Computed values

HSEsol predicts that the monoclinic Cu₂CdGeSSe₃ (010) surface (Cm, no. 8) (film thickness 12.0 Å) has a calculated smallest direct gap of 1.584 eV.

DFT-PBEsol gives MgZn3SSe3 (Cm) a calculated smallest direct gap of 1.639 eV.

DFT (r2SCAN) predicts that the monoclinic Ge₃Si (010) surface (P2₁/m, no. 11) (H-terminated 11.8 Å slab) has a calculated smallest direct gap of 1.395 eV.

hybrid DFT (HSE06) gives the (010) surface of Ba2InPbP (P21/m) (9.5 Å film) a calculated smallest direct gap of 0.309 eV.

hybrid DFT (HSE06) predicts that monoclinic InGaTe₃ (Cc, no. 9) has a calculated smallest direct gap of 1.437 eV.

hybrid DFT (HSE06) gives half-Heusler ScNiSb (F4̄3m, no. 216) a calculated smallest direct gap of 1.559 eV.

HISS gives the monoclinic MgHgS₂ (010) surface (Cm, no. 8) (film thickness 7.6 Å) a calculated smallest direct gap of 3.031 eV.

HSEsol predicts that the (110) surface of SrCaGe (F-43m) (13.0 Å film) has a calculated smallest direct gap of 0.609 eV.

HSE12s gives the rhombohedral potassium hexafluorophosphate (112̄0) surface (R3̄, no. 148) (film thickness 7.3 Å) a calculated smallest direct gap of 10.42 eV.

hybrid DFT (HSE06) predicts that a two-dimensional crystal of monoclinic CoAlCl₆ (C2, no. 5) (1 monolayer) has a calculated smallest direct gap of 3.722 eV.

HSE12 gives monoclinic AgPb₂ClBr₄ (C2/m, no. 12) a calculated smallest direct gap of 3.346 eV.

vdW-DF2 gives hexagonal LaHBr₂ (P6₃/mmc, no. 194) a calculated smallest direct gap of 3.289 eV.

DFT-PBEsol gives the orthorhombic NaCdAs (001) surface (Pnma, no. 62) (film thickness 8.0 Å) (remark: doubtful: the gap is so narrow that the bands may be crossed or inverted) a calculated smallest direct gap of 0.139 eV.

HISS predicts that the cubic lithium hexafluorophosphate (110) surface (Fm3̄m, no. 225) (film thickness 12.9 Å) has a calculated smallest direct gap of 10.64 eV.

mBEEF gives rhombohedral Cs₃Rb₂CuSb₂ (R3̄m, no. 166) a calculated smallest direct gap of 1.839 eV.

TM predicts that tetragonal LiAgMoO₄ (I4̄, no. 82) has a calculated smallest direct gap of 3.311 eV.